Formula  Space group  Theory  Result
orthorhombic GaAu7Ge2  Cmmm  DFT-r2SCAN  interband ε2 (3 eV) 12; interband ε2 (5 eV) 5.9
monoclinic UBa2K2S6  C2/m  r2SCAN+rVV10  quadrupole coupling size (Ba) 45.6 MHz; highest NQR line (Ba) 23.4 MHz; field gradient Vzz (U) 4.50 ×10²¹ V/m²; field gradient's asymmetry (U) 0.39
tetragonal AuMo2V3  P4/mmm  DFT-r2SCAN  nearest neighbours (V–Mo) 2.60 Å; nearest neighbours (V–Au) 2.78 Å
orthorhombic V6Si5  Ibam  DFT-r2SCAN  net moment 0.1 μB per atom
orthorhombic Sn4NiCa  Cmcm  DFT-r2SCAN  interband ε2 (0.5 eV) 72; interband ε2 (0.75 eV) 50; interband ε2 (1 eV) 42; interband ε2 (1.25 eV) 36; interband ε2 (1.5 eV) 28; interband ε2 (2 eV) 24
triclinic C24H16FeN10Se2  P-1  r2SCAN+rVV10  electron density of states mass 3.9 m_e; effective density of conduction states at 300 K 1.9e+20 per cm³; distance to the next conduction band 0.26 eV; hole mass 7.3 m_e; hole density of states mass 9.7 m_e; effective density of valence states at 300 K 7.6e+20 per cm³
rhombohedral Ni4YP2  R-3m  DFT-r2SCAN  field gradient Vzz (Y) -2.52 ×10²¹ V/m²; field gradient's asymmetry (Y) 0.00; field gradient Vzz (P) -1.96 ×10²¹ V/m²; field gradient's asymmetry (P) 0.00
orthorhombic InScBa2S5  Cmc21  r2SCAN+SOC  valence spin splitting 0.00 meV; valence spin splitting coefficient α 0.11 eV Å; conduction spin splitting 0.00 meV
trigonal Al2Au2AgSc  P-3m1  DFT-r2SCAN  electrons per atom (filled shells, Sc 3d) 1.9; band centre from the Fermi level (filled shells, Sc 3d) -2.22 eV; electrons per atom (filled shells, Ag 4d) 9.8; band centre from the Fermi level (filled shells, Ag 4d) -5.53 eV; electrons per atom (filled shells, Au 5d) 9.6; band centre from the Fermi level (filled shells, Au 5d) -5.65 eV
tetragonal AlZn2MgBa  I-4m2  DFT-r2SCAN  net moment 0.1 μB per atom
monoclinic Sn2SiS4  P21/c  r2SCAN+rVV10  hole mass (at 27° from c) 1.1 m_e; hole mass (at 27° from the normal to the bc plane) 1.6 m_e; hole mass (along b) 2.5 m_e
La6RhGe2  P-62m  DFT-r2SCAN  energy of formation -0.7 eV per atom
triclinic C8H32N4O16P4  P-1  r2SCAN+rVV10  elastic constant (C45) 0.1 GPa; elastic constant (C46) -0.8 GPa; elastic constant (C56) -2.8 GPa
tetragonal OsCs3F7  P4/mbm  DFT-r2SCAN  calculated band gap 0.7 eV
Ba2TaNbO6  Fm-3m  DFT-r2SCAN  net moment 0.0 μB per atom
monoclinic Ag2Pd5La5  C2/m  DFT-r2SCAN  energy of formation -0.7 eV per atom